First-principles data

LAK on r2SCAN geometries gives an O atom (bonded to 2 In, 1 Ga and 1 Zn; 3.35 Å from the defect) at an O vacancy holding two H (charge +2; as one H on metal and a hydroxyl; the missing O was bonded to 2 Ga and 2 Zn; nearest metals Ga at 1.8 Å, Ga at 1.9 Å, Zn at 2.6 Å, Zn at 3.4 Å and Zn at 3.6 Å) in low-density a-InGaZnO$_4$ (ρ = 5.24 g/cm³) (remark: such values missed their lab check; a learned potential made the glass; includes a lasting rearrangement of the glass) a ¹⁷O quadrupole coupling C_Q (eQV_zz/h) of 4.11 MHz.